a-SiO2 with an OH site density of 4.1 sites/nm², reaction O-[C3H9Si]* + Ir(acac)3 → O-Ir(acac)2* + [C3H9Si]acac (Ir(acac)3 = tris(acetylacetonato)iridium) at a full inhibitor layer of (dimethylamino)trimethylsilane (bound by SiMe3(NMe2) + H* → SiC3H9* + C2H7N; 2.8 per nm²), simulation cell cross-section 1.45 nm² by optB88-vdW//r²SCAN+rVV10 (remark: not checked against measurements; from a constrained structure, not a true saddle; one patch of a glass that a learned potential made; the slab has a lower form) -> transition-state energy (relative to the separated reactants) 3.73 eV
bare Ru(0001), reaction RuCp2 → C10H9Ru* + H* (by C-H scission; RuCp2 = bis(cyclopentadienyl)ruthenium) at a full inhibitor layer of 3-hexyne (bound by hexyne → C6H9* + ½ H2; 3.2 per nm²), less one molecule per cell,, 1.57 nm² cell by rev-vdW-DF2//r²SCAN+rVV10 (remark: not checked against measurements; an unconfirmed saddle) -> transition-state energy (relative to the separated reactants) 0.92 eV, activation barrier (from the adsorbed state) 1.38 eV, shift of the transition-state energy by the inhibitor (inhibited less uninhibited surface, each at its best site) 2.64 eV